Computed values

Task: estimate the ωB97M-V/SMD//B3LYP-D4 with no outer waters result for the [In(C10H12N2O8)(OH)]²⁻ anion in water (distorted capped trigonal prismatic, singlet, ligand bound by 2 amine N and 4 carboxyl O; ligand, in any protonation state: ethylenediaminetetraacetate).
Answer: lowest Wiberg bond order from In to the ligand's carboxyl O 0.27, highest Wiberg bond order from In to the ligand's carboxyl O 0.32, lowest Wiberg bond order from In to the ligand's amine N 0.24, highest Wiberg bond order from In to the ligand's amine N 0.25 and Wiberg bond order from In to hydroxide 0.53

Task: estimate the RPBE on r2SCAN+rVV10 geometries result for Cu adatom on free-standing 1H-MoSe2 monolayer with a Mo monovacancy (remark: not checked against measurements; leaving the opening costs more).
Answer: barrier to pass through the sheet from where it lands 0.06 eV and barrier to pass through the sheet from its deepest site 0.10 eV

Task: estimate the r2SCAN+rVV10 result for layered hexagonal Al0.75Sc0.25N alloyed with La (16.7% of the cation sublattice), flat layers imposed (-2% biaxial strain relative to the wurtzite phase's (0001) plane, one Al28Sc12La8N48 SQS cell).
Answer: mean Bader charge of Al 2.47 e, mean Bader charge of La 1.81 e, mean Bader charge of Sc 1.86 e and mean Bader charge of N -2.21 e

Q: What does r2SCAN+rVV10 give for a surface Ga atom (bonded to 3 O, and to Cl of the adsorbate; 1.2 Å below the adsorbate-free surface's top heavy atom) beside intact adsorbed TaCl5 on bare amorphous InGaZnO4 (coverage 0.86 per nm²) (remark: one small patch, and a learned potential made the glass; partly dissociated, with a bond stretched by over 18%; a bond of the surface opens)?
A: The shortest bond length Ga-O is 1.79 Å, the longest bond length Ga-O is 1.87 Å and the bond length Ga-Cl (to the adsorbate) is 2.21 Å.

Q: What does PBE0-D3(BJ) give for gaseous Al(iBu)Cl2?
A: The dipole moment is 2.48 D, the HOMO energy is -8.25 eV, the computed HOMO-LUMO gap is 7.39 eV, the zero-point energy is 326.7 kJ/mol, the standard entropy at 298 K is 423 J/(mol K) and the harmonic wavenumber of the strongest infrared band is 579 cm-1.

Task: estimate the optB88-vdW//r2SCAN+rVV10 result for isopropoxodimethylaluminium adsorbed on a full inhibitor layer of acetylacetone (enol) (bound by Hacac → C5H7O2* + ½ H2; 2.5 per nm²), less one molecule per cell, on Ru (0001), bare (cell footprint 1.57 nm²) (remark: not checked against measurements).
Answer: molecular adsorption energy (negative if bound) -1.64 eV

Q: What does r2SCAN+rVV10 give for the reaction Ru(tmm)(CO)2* + H2 → Ru(tmm)(CO)(H2)* + CO on AlN(0001), with NH2 on three in four of the top Al atoms and NH3 on the rest, carrying the product of Ru(tmm)(CO)3 → Ru(tmm)(CO)2* + CO (1.00 nm² cell) (remark: the polar slab has an unscreened field; the precursor's own reaction is doubtful; the reference surface relaxed to a lower form)?
A: The length of the new Ru-H bond in the product is 1.78 Å.

Task: estimate the LDA result for Pca21-phase Hf0.5Zr0.5O2 with germanium on 6.25% of its cation sites and charge-uncompensated vacancies on 1.56% of its O sites (no applied stress, one quasirandom Hf15Zr15Ge2O63 supercell, single-domain homogeneous reversal by way of the T phase (P4_2/nmc)) (remark: the same calculation in r2SCAN+rVV10 missed its lab check; the tetragonal structure is distorted; real films switch at far lower fields).
Answer: intrinsic coercive field from the path's steepest slope (forward) 11.1 MV/cm and intrinsic coercive field from the path's steepest slope (backward) 8.2 MV/cm

Task: estimate the HSE06-D3(BJ)//r2SCAN+rVV10 result for CF3COOH adsorbed on amorphous Al2O3 with 7.2 OH per nm² (1.11 nm² cell) (remark: not checked against measurements; one patch of a glass that a learned potential made; the slab has a lower form).
Answer: molecular adsorption energy (negative if bound) -1.27 eV

Task: estimate the LDA result for antipolar orthorhombic (Pbca) ZrO2 with Al on 6.25% of the cation sites and compensating vacancies on 1.56% of the O sites (clamped to the polar phase's (111) plane at +2% biaxial strain, in its own lowest orientation, one quasi-random Zr30Al2O63 cell) (remark: not checked against measurements).
Answer: shortest edge of the pseudocubic cell 5.041 Å, middle edge of the pseudocubic cell 5.057 Å and longest edge of the pseudocubic cell 5.224 Å

Task: estimate the r2SCAN on HSE06 geometries result for a vacancy of As next to a vacancy of Ga in zinc-blende GaAs [F-43m] (charge +1, spin 1/2, about Cs symmetry, nucleus: As with 3 Ga at 2.41 to 2.44 Å, 3.63 Å from the atom with the most spin, mean of 2 alike) (remark: sensitive to the k-mesh; the isotropic part lacks core polarization; in a test radical the isotropic part was over 25% off the all-electron value).
Answer: isotropic ⁷⁵As hyperfine coupling a 130 MHz and axial ⁷⁵As hyperfine coupling b (A∥ = a + 2b) 17.7 MHz

Q: What does r2SCAN ΔSCF on r2SCAN+rVV10 geometries give for an O atom (bonded to H, and to Si and Co of the surface) of intact adsorbed OH on clean Si-Co-Si trilayer-terminated CoSi2(111) (coverage = 0.91/nm2) (remark: its lab check passed, but had no case like this)?
A: The core-level O 1s binding energy (from the Fermi level, calibrated to one measured line) is 531.97 eV.

Task: estimate the r2SCAN on r2SCAN+rVV10 geometries result for the reaction Si-Si + H2 → Si-H + H-Si of one molecule with one Si-Si bond in hydrogenated amorphous silicon, with 10% H (modelled as H12Si108) (at one 2.36 Å bond picked as typical, with the attacked Si bonded to 4 Si, and the leaving Si to 4 Si at angles of 88°, 102° and 111° to the bond) (remark: not checked against measurements; a learned potential made the glass; some cells of the glass have a lower form).
Answer: energy of the molecule beside the bond before it reacts (relative to the free gas and the empty glass) 0.55 eV

Task: estimate the HSE06 on r2SCAN geometries result for an O atom (neighbours Ga at 1.81 Å (which has 3 O), Ga at 1.83 Å (4 O), In at 2.18 Å (6 O); 3.02 Å from the defect) at an O vacancy (charge +1; the missing O was bonded to 1 Ga and 3 Zn; nearest metals Ga at 1.8 Å, Zn at 1.9 Å, Zn at 2.4 Å, Zn at 2.4 Å and Zn at 3.3 Å) in amorphous In-Ga-Zn oxide (In:Ga:Zn = 2:1:3) (remark: not checked against measurements; a learned potential made the glass; it may ionize in a larger cell; this form is never the stable one in HSE06).
Answer: isotropic ¹⁷O hyperfine coupling -20.2 MHz, principal ¹⁷O hyperfine value (smallest in size) -10.0 MHz, principal ¹⁷O hyperfine value (middle in size) -10.4 MHz and principal ¹⁷O hyperfine value (largest in size) -40.1 MHz

Q: What does scalar-relativistic r2SCAN give for an isolated pair of neutral Ca and Cd atoms (lowest electronic state found, relative to the separate atoms) (remark: not checked against measurements)?
A: The interaction energy (3.25 Å apart) is -0.086 eV.

Q: What does LAK ΔSCF on r2SCAN geometries give for a hydroxyl's O at interstitial H (charge -1; with two electrons trapped on metals) in In-Ga-Zn oxide (amorphous, 1:3:6 metal atomic ratio) (remark: a learned potential made the glass; without the cell's charged background, about 0.2 eV higher per unit of positive charge; some sites may ionize in a larger cell; some sites include a lasting rearrangement of the glass; most sites are probably less stable than at charge +1)?
A: The core-level O 1s binding-energy shift (relative to its element's mean in the defect-free film, mean over 16 sites) is 1.23 eV, the core-level O 1s binding-energy shift (relative to its element's mean in the defect-free film, lowest of 16 sites) is 0.04 eV, the core-level O 1s binding-energy shift (relative to its element's mean in the defect-free film, highest of 16 sites) is 2.24 eV, the core-level O 1s binding-energy shift (relative to its element's mean in the defect-free film, mean over the 6 sites where it's bonded to 1 Ga and 2 Zn) is 1.52 eV and the core-level O 1s binding-energy shift (relative to its element's mean in the defect-free film, mean over the 3 sites where it's bonded to 2 Zn) is 0.65 eV.

Q: What does LC-ωPBE-D3(BJ)/SMD//B3LYP-D4 with no outer waters give for the aqueous conversion of [Co(SO4)(H2O)5]⁺ (octahedral, singlet, ligand bound by 1 sulfuryl O) to [Co(HSO4)(OH)(H2O)4]⁺ (octahedral, quintet, ligand bound by 1 sulfuryl O, protonated at sulfuryl O) (balanced by liquid water; ligand, in any protonation state: sulfate) (remark: not checked against measurements)?
A: The standard Gibbs energy change at 25 °C is 37.7 kJ/mol.

Q: What does r2SCAN give for an O atom (bonded to 1 In and 2 Ga; 3.97 Å from the defect) at interstitial H (charge +1; as a hydroxyl; nearest metals Ga at 2.4 Å, Zn at 2.6 Å, In at 2.6 Å, Ga at 2.7 Å and Zn at 2.9 Å) in In-Ga-Zn oxide (amorphous, 1:3:2 metal atomic ratio) (remark: such values missed their lab check; a learned potential made the glass)?
A: The quadrupole coupling C_Q of ¹⁷O is 4.61 MHz and the field-gradient asymmetry η is 0.26.

Task: estimate the ωB97M-V without VV10//ωB97X-D3(BJ) result for gaseous BMeF (name: fluoro(methyl)boron).
Answer: dipole moment 1.45 D

Task: estimate the r2SCAN+rVV10 result for the reaction HF(g) → HF(surface, split or whole) on α-cristobalite SiO2(101) with 4.9 preadsorbed F and 2.5 subsequently adsorbed HF per square nanometer (simulation cell with a 1.63 nm² cross-section parallel to the surface) (remark: not checked against measurements; a rebuilt layer, which a real surface needn't reach).
Answer: mean reaction energy (from zero up to this coverage) -0.61 eV and mean reaction energy (from 1.2 per nm² up to this coverage) -0.71 eV

Task: estimate the r2SCAN+rVV10 result for lutetium and tantalum co-doped HfO2, antipolar orthorhombic phase (Pbca), at 3.12% and 3.12% of cation sites, respectively (0 GPa, Hf30LuTaO64 quasirandom supercell, single configuration).
Answer: mean Bader charge of Lu 2.22 e, mean Bader charge of Hf 2.73 e, mean Bader charge of Ta 3.04 e and mean Bader charge of O -1.36 e

Task: estimate the HSE06 result for the nitrogen-silicon pair (N_{O}–Si_{Hf}) in monoclinic hafnium(IV) oxide [P21/c, No. 14] (charge +2, spin 1/2, on the O site with 3 Hf at a mean 2.08 Å, about C1 symmetry, nucleus: Hf with 6 O at 2.04 to 2.24 Å and 1 N at 2.22 Å, 2.22 Å from the atom with the most spin).
Answer: net spin on the atom (in its Voronoi cell) -0.008 electrons, net p spin on the atom (in its PAW sphere) -0.001 electrons and net d spin on the atom (in its PAW sphere) -0.009 electrons

Q: What does rev-vdW-DF2 give for one N atom replacing one Si atom 0.4 Å under the Si-terminated (10-12) face of TaSi2 (N moves off-site on relaxation) (remark: this method missed its lab check on pure metals)?
A: The substitution energy (N taken from gaseous NH3 minus 3/2 H2, Si returned to solid Si) is 0.93 eV and the segregation energy (from the like site 4.2 Å deep, negative if this site is favored) is -1.98 eV.

Task: estimate the ωB97M(2) with measured sublimation enthalpies result for the reaction MoO2Br2(g) + H2(g) → Mo(s) + O2(g) + 2 HBr(g) (remark: the same calculation in ωB97M-V missed its lab check).
Answer: reaction enthalpy at 298 K 4.92 eV